Computed values

amorphous mixed oxide of indium, gallium and zinc in the atomic proportions 2:1:2, O atom (bonded to 2 In, 1 Ga and 1 Zn at 1.92 to 2.23 Å), defect-free, quenched sample 3; LAK on r2SCAN geometries (remark: such values missed their lab check; a learned potential made the glass; the sign means little, as η is near 1); ¹⁷O quadrupole coupling constant (C_Q) 1.75 MHz
amorphous mixed oxide of indium, gallium and zinc in the atomic proportions 1:3:6, O atom (bonded to 1 In and 3 Zn; 3.40 Å from the defect) at an O vacancy holding one H (charge +1; as H on metal; the missing O was bonded to 1 In, 1 Ga and 2 Zn; nearest metals Ga at 1.9 Å, Zn at 2.0 Å, Zn at 2.4 Å, In at 2.8 Å and Zn at 3.6 Å); HSE06 on r2SCAN geometries (remark: such values missed their lab check; a learned potential made the glass); ¹⁷O quadrupole coupling constant (C_Q) 3.88 MHz
amorphous In-Ga-Zn oxide (In:Ga:Zn = 1:3:2), O atom (bonded to 1 In, 1 Ga and 2 Zn; 2.93 Å from the defect) at interstitial H (charge -1; as a hydroxyl; nearest metals Zn at 2.4 Å, In at 2.7 Å, Ga at 2.7 Å, Zn at 2.7 Å and In at 2.8 Å); r²SCAN (remark: such values missed their lab check; a learned potential made the glass; metals trap two of the electrons, and in HSE06 such forms are almost never as stable as charge +1; includes a lasting rearrangement of the glass); ¹⁷O quadrupole coupling constant (C_Q) 2.90 MHz; ηQ 0.77
amorphous mixed oxide of indium, gallium and zinc in the atomic proportions 2:1:1, O atom (bonded to 1 In and 3 Zn at 2.00 to 2.11 Å), defect-free, quenched sample 3; HSE06 on r2SCAN geometries (remark: such values missed their lab check; a learned potential made the glass; the sign means little, as η is near 1); ¹⁷O quadrupole coupling constant (C_Q) 2.72 MHz
amorphous InGaZnO4 (a-InGaZnO4), O atom (bonded to 3 In and 1 Zn; 3.45 Å from the defect) at an O vacancy holding two H (charge +2; as one H on metal and a hydroxyl; the missing O was bonded to 2 Ga and 1 Zn; nearest metals Ga at 1.8 Å, Ga at 1.9 Å, Zn at 2.5 Å, Zn at 3.9 Å and Ga at 3.9 Å); HSE06 on r2SCAN geometries (remark: such values missed their lab check; a learned potential made the glass); ¹⁷O quadrupole coupling constant (C_Q) -2.63 MHz
amorphous mixed oxide of indium, gallium and zinc in the atomic proportions 1:2:1, O atom (bonded to 1 In, 1 Ga and 2 Zn at 1.95 to 2.15 Å), defect-free, quenched sample 3; r2SCAN with semicore states (remark: such values missed their lab check; a learned potential made the glass); ¹⁷O quadrupole coupling constant (C_Q) 2.32 MHz
amorphous mixed oxide of indium, gallium and zinc in the atomic proportions 4:1:1, O atom (bonded to 1 In, 1 Ga and 2 Zn at 1.92 to 2.18 Å), defect-free, quenched sample 3; r²SCAN (remark: such values missed their lab check; a learned potential made the glass); ¹⁷O quadrupole coupling constant (C_Q) -1.84 MHz; ηQ 0.76
amorphous mixed oxide of indium, gallium and zinc in the atomic proportions 1:1:2, O atom (bonded to 2 In and 2 Zn; 2.55 Å from the defect) at interstitial H (charge -1; as a hydroxyl; nearest metals Zn at 2.3 Å, Zn at 2.5 Å, Zn at 2.6 Å, In at 2.9 Å and Zn at 2.9 Å); HSE06 on r2SCAN geometries (remark: such values missed their lab check; a learned potential made the glass; it may ionize in a larger cell; metals trap two of the electrons, and in HSE06 such forms are almost never as stable as charge +1; includes a lasting rearrangement of the glass); ¹⁷O quadrupole coupling constant (C_Q) -3.16 MHz
amorphous In-Zn oxide (In:Zn = 1:2), O atom (bonded to 2 In and 2 Zn; 3.60 Å from the defect) at an O vacancy (charge 0; the missing O was bonded to 2 In and 2 Zn; nearest metals Zn at 1.7 Å, In at 1.8 Å, In at 2.1 Å, Zn at 2.9 Å and Zn at 3.5 Å); LAK on r2SCAN geometries (remark: such values missed their lab check; a learned potential made the glass; it may ionize in a larger cell); ¹⁷O quadrupole coupling constant (C_Q) 2.23 MHz
amorphous mixed oxide of indium, gallium and zinc in the atomic proportions 5:1:3, O atom (neighbours Ga at 1.81 Å (which has 4 O), Zn at 1.93 Å (4 O), In at 2.08 Å (5 O); 2.86 Å from the defect) at an O vacancy holding one H (charge +1; as H on metal; the missing O was bonded to 2 In, 1 Ga and 1 Zn; nearest metals Ga at 2.0 Å, In at 2.3 Å, In at 2.5 Å, Zn at 2.5 Å and In at 3.4 Å); r²SCAN (remark: such values missed their lab check; a learned potential made the glass); ¹⁷O quadrupole coupling constant (C_Q) 4.52 MHz; ηQ 0.28
non-crystalline In-Ga oxide of metal composition In:Ga = 1:5, O atom (bonded to 2 In and 2 Ga; 2.47 Å from the defect) at an O vacancy holding two H (charge 0; as two H on metals; the missing O was bonded to 1 In and 3 Ga; nearest metals Ga at 2.1 Å, Ga at 2.1 Å, In at 2.3 Å, Ga at 2.8 Å and In at 3.5 Å); r²SCAN (remark: such values missed their lab check; a learned potential made the glass); ¹⁷O quadrupole coupling constant (C_Q) -3.29 MHz; ηQ 0.81
amorphous mixed oxide of indium, gallium and zinc in the atomic proportions 3:1:1, O atom (bonded to 2 In and 2 Ga at 1.87 to 2.56 Å), defect-free, quenched sample 2; HSE06 on r2SCAN geometries (remark: such values missed their lab check; a learned potential made the glass); ¹⁷O quadrupole coupling constant (C_Q) 4.58 MHz